r2SCAN on r2SCAN+rVV10 geometries run on Se-site-doped 2H-WSe2 (P63/mmc) with an atomic ratio F/(Se + F) of 2.08% (6.7×10²⁰ cm⁻³), layered bulk, q = 0 dopants in a periodic supercell, cell fixed at the host r2SCAN+rVV10 lattice, dopant site m, spin-orbit coupling not included (remark: not checked against measurements; another form is close in energy, and other methods may prefer it) finished: F contribution to the conduction band minimum = 0.9 %, CB edge exchange splitting (minority spin minus majority spin) = -0.014 eV
HSE06 on r2SCAN geometries run on amorphous Ga-Zn oxide (Ga:Zn = 1:5), Ga atom (bonded to 4 O at 1.82 to 1.90 Å), defect-free, quenched sample 5 (remark: such values missed their lab check; a learned potential made the glass) finished: ⁷¹Ga QCC (C_Q) = 12.6 MHz
r2SCAN+rVV10 run on α-cristobalite SiO2(101) with a trimethylsiloxy grafting density of 2.4 nm⁻² and 2.4 OH groups per nm², band of the O-H stretch of OH bonded to Si (2 modes per cell) at the reacting site before the step O-H* + HfCl4 → O-HfCl3* + HCl, simulation cell of 1.6 nm² (remark: such values missed their lab check in r2SCAN+rVV10; one of several forms of this termination) finished: harmonic freq. (intensity-weighted avg.) = 3793 1/cm, anharmonic frequency (Morse estimate) = 3605 1/cm, harmonic frequency with H replaced by D = 2762 1/cm
DFT-r2SCAN run on HfZrO4 in Pc, vacancy of O next to interstitial H, on the O site with 2 Hf + 1 Zr neighbours at a mean 2.11 Å, net spin 1 μB at charge +2 and 0 μB at charge +1, in a metastable form at charge +1 (remark: one charge is never the lowest (negative U); the pair isn't bound at some charges; such energies were too low in their lab check) finished: vertical emission energy for radiative electron capture at charge state +2 = 0.38 eV, vertical excitation energy from the defect level to the CBM, initial charge state +1 = 2.02 eV
optB88-vdW//rev-vdW-DF2 run on the reaction Zr(CH3C(CH2)CH3)Br3* → ZrBr3* + CH3C(CH2)CH3* on Al-terminated D023-ZrAl3(110) (remark: the same calculation in rev-vdW-DF2 missed its lab check; close to its periodic image, so may depend on the cell's size) finished: Ea from the adsorbed reactant = 1.09 eV
DFT-r2SCAN run on amorphous indium gallium zinc oxide with an atomic ratio of In:Ga:Zn = 1:3:6, In atom (bonded to 5 O; to 6 O without the defect; 2.59 Å from the defect) at an O vacancy holding two H (charge +2; as one H on metal and a hydroxyl; the missing O was bonded to 3 In and 1 Zn; nearest metals In at 2.2 Å, In at 2.4 Å, Zn at 2.5 Å, In at 3.1 Å and In at 3.2 Å) (remark: not checked against measurements; a learned potential made the glass; without the cell's charged background, about 0.2 eV higher per unit of positive charge; with the core hole its sign may differ) finished: initial-state In 1s core-level binding energy shift relative to the In average in the defect-free film = 0.66 eV, initial-state ΔBE(In 1s) vs. the same atom without the defect = 0.93 eV
DFT-r2SCAN run on Zn2SnO4 in P4122, Mo on Zn's site, on the 4a site with 6 O neighbours at a mean 2.13 Å finished: Bader charge of the Mo atom in charge state +4 = 2.83 e, Bader charge of the Mo atom in charge state +3 = 2.58 e, Bader charge of the Mo atom in charge state +2 = 2.28 e, Bader charge of the Mo atom in charge state +1 = 1.90 e
r2SCAN on HSE06 geometries run on monoclinic HfO2 in P2_1/c, No. 14, F_O–Nb_Hf pair, charge -1, spin 1/2, on the O site with 3 Hf at a mean 2.08 Å, about C1 symmetry, nucleus: F with 2 Hf at 2.09 to 2.22 Å and 1 Nb at 2.24 Å, part of the defect, 2.24 Å from the atom with the most spin (remark: this charge is never the stable one) finished: spin-up minus spin-down electron count in the atom's Voronoi cell = 0.017 electrons
transition-state theory on HSE06-D3(BJ)//r2SCAN+rVV10 with a ωB97M-V cluster correction run on 4H-SiC(0001) fully terminated by OH on the top-layer Si atoms, one per atom, reaction O-H* + Si2Cl6 → O-Si(SiCl3)Cl2* + HCl (first ligand exchange; SiCl3 = trichlorosilyl), simulation cell of area 0.98 nm² (remark: r2SCAN+rVV10 missed its lab check on barriers; on the hexagonally stacked one of this polytype's two terraces) finished: common logarithm of the rate coefficient in s⁻¹ for reaction from the adsorbed state at T = 300 °C = -3.8, common logarithm of the rate coefficient in s⁻¹ for reaction from the adsorbed state at T = 400 °C = -1.6
PBE0-D3(BJ) on r2SCAN+rVV10 geometries run on a-As2Se3, one CH4 molecule, most stable location in one simulation box, center-to-nearest-atom distance in undisturbed glass: 2.97 Å, shortest contact: H···Se 2.78 Å (remark: not checked against measurements; a learned potential made the glass) finished: binding energy of the dissolved species in the host (free gas as zero, negative if bound) = -0.23 eV
PBE0-D3(BJ)/SMD//B3LYP-D4 run on NH2O⁻ attack on Si(OSiH3)(SiH3)2–H (molecular model of native silicon oxide) in water with rupture of the Si–H bond, explicit solvation by 3 further H2O, 1 mol dm⁻³ etchant, by an associative mechanism (remark: this method missed its lab check) finished: free energy of TS1 (Si–O formation with H transfer) relative to the isolated reactants at 25 °C = 15.0 kJ/mol, ΔG of the adduct intermediate with respect to the separate reactants at 25 °C = -16.8 kJ/mol, G(TS2) − G(separated reactants) for the Si–H bond-breaking and H-transfer step at 25 °C = 45.7 kJ/mol, ΔG(separated reactants → product complex) at 25 °C = -63.1 kJ/mol
optB88-vdW run on P in Cmce, No. 64, black-P-type (axes a < c < b), uniaxial tensile stress along [001] (remark: the same calculation in r2SCAN+rVV10 missed its lab check) finished: tensile σ_ideal (first true-stress peak) = 7.24 GPa